First-principles data

the BAs (001)/Al interface was studied in DFT (r2SCAN), where its areal energy density of the interface equals 0.878 J/m². Within DFT (r2SCAN), Eu on AlGaSb2(110) is found to have an areal energy density of the interface of -2.46 J/m². the InGaAs2 (001)/Ag interface was studied in DFT (r2SCAN), where its areal energy density of the interface equals 0.794 J/m². Gd on BeTe(001) was studied in DFT (r2SCAN), where its areal energy density of the interface equals -1.57 J/m². Within DFT (r2SCAN), the Si (110)/Sr5Si3 interface is found to have an areal energy density of the interface of 0.580 J/m². the Si (110)/Sc5Si3 interface was studied in DFT (r2SCAN), where its areal energy density of the interface equals 0.718 J/m². Within DFT (r2SCAN), the SiGe (001)/K interface is found to have an areal energy density of the interface of -0.0815 J/m². Within DFT (r2SCAN), Al on InGaAs2(110) is found to have an areal energy density of the interface of 0.429 J/m². the Si (001)/Ru2Si interface was studied in DFT (r2SCAN), where its areal energy density of the interface equals 0.0405 J/m². Within DFT (r2SCAN), the gold–iridium interface is found to have an excess energy per unit interface area of 1.03 J/m² and a W_sep of 2.36 J/m². the Si (110)/Zr interface was studied in DFT (r2SCAN), where its areal energy density of the interface equals -1.91 J/m². the InGaAs2 (110)/Os interface was studied in DFT (r2SCAN), where its areal energy density of the interface equals 1.49 J/m². La on InAlAs2(001) was studied in DFT (r2SCAN), where its areal energy density of the interface equals -3.50 J/m². Within DFT (r2SCAN), Ru on CdSe(0001) is found to have an areal energy density of the interface of 1.49 J/m². the ZnS (110)/HfSi2 interface was studied in DFT (r2SCAN), where its areal energy density of the interface equals 0.241 J/m². the Si (111)/W interface was studied in DFT (r2SCAN), where its areal energy density of the interface equals 1.35 J/m². Within DFT (r2SCAN), Tb on BeTe(110) is found to have an areal energy density of the interface of -1.30 J/m². Within DFT (r2SCAN), the Si (111)/Sc interface is found to have an areal energy density of the interface of -1.19 J/m². Within DFT (r2SCAN), the Si (001)/ZrN interface is found to have an areal energy density of the interface of 1.99 J/m². Within DFT (r2SCAN), TiGe2 on BeTe(001) is found to have an areal energy density of the interface of 0.957 J/m². the AlGaSb2 (110)/Ru2Si interface was studied in DFT (r2SCAN), where its areal energy density of the interface equals 0.831 J/m². Within DFT (r2SCAN), the SiGe (001)/Pb interface is found to have an areal energy density of the interface of 0.687 J/m². Within DFT (r2SCAN), the Si (110)/CoSi2 interface, with As segregated at the interface is found to have an areal energy density of the interface of 1.03 J/m². TiAl on CdSe(0001) was studied in DFT (r2SCAN), where its areal energy density of the interface equals -0.170 J/m².